crystal & space group & method & calculated least direct gap [eV] \\
\hline
In2 Mg2 S5 & P$\bar{3}$m1 & HSE & 2.09 \\